Computed values

## lithium cobalt silicate [Pm]
r2SCAN+U results
magnetization M: 0.00 Bohr magnetons per atom

## ZrW2 [Fd-3m]
GGA-PBE results
magnetization M: 0.00 Bohr magnetons per atom

## AgRe₂O₈ [P4̄m2]
r²SCAN results
magnetization M: 0.00 Bohr magnetons per atom

## cupric oxide [C2/c]
r²SCAN results
magnetization M: 0.00 Bohr magnetons per atom

## Hf₃Ni₂CuAl₃ [P6̄2m]
r²SCAN results
magnetization M: 0.00 Bohr magnetons per atom

## AlMoO₄ [C2/m]
r²SCAN results
magnetization M: 0.00 Bohr magnetons per atom

## Li₃In₂ [R3̄m]
GGA-PBE results
magnetization M: 0.00 Bohr magnetons per atom

## orthorhombic BiSbSe₃ [Pnma]
r2SCAN+D4 results
magnetization M: 0.00 Bohr magnetons per atom

## MnI2 [Ibam]
HSE06+D3 results
magnetization M: 0.00 Bohr magnetons per atom

## SrCa2TeO6 [P-1]
r²SCAN results
magnetization M: 0.00 Bohr magnetons per atom

## SiTeS [R3̄]
r²SCAN results
magnetization M: 0.00 Bohr magnetons per atom

## Na₆Ni₃Sn₇O₂₀ [Pm]
r2SCAN+U results
remark: the magnetic order is undecided
magnetization M: 0.06 Bohr magnetons per atom

## SrCoF6 [R-3m]
r2SCAN+U results
magnetization M: 0.00 Bohr magnetons per atom

## sodium tetrafluoroborate [I4₁/a]
r²SCAN results
magnetization M: 0.00 Bohr magnetons per atom

## W4ReSi3 [I4/mcm]
r²SCAN results
magnetization M: 0.00 Bohr magnetons per atom

## LiSr₂TcO₆ [I4/m]
GGA-PBE results
magnetization M: 0.00 Bohr magnetons per atom

## NaLaTcH7 [P-421m]
r²SCAN results
magnetization M: 0.00 Bohr magnetons per atom

## Ge(NH₃)Br₂ [P2₁/m]
r2SCAN+D4 results
magnetization M: 0.00 Bohr magnetons per atom

## Mg₂ZrBr₆ [P3m1]
r²SCAN results
magnetization M: 0.00 Bohr magnetons per atom

## Li₂NiF₅ [Immm]
r2SCAN+U results
magnetization M: 0.00 Bohr magnetons per atom

## Ca9Ge [Cmcm]
GGA-PBE results
magnetization M: 0.00 Bohr magnetons per atom

## PbHgF₄ [I4₁/amd]
optB86b-vdW results
magnetization M: 0.00 Bohr magnetons per atom

## Rb2PtI6 [Fm-3m]
r2SCAN+rVV10 results
magnetization M: 0.00 Bohr magnetons per atom

## Mn₂FeTaO₆ [R3̄]
r²SCAN results
magnetization M: 0.00 Bohr magnetons per atom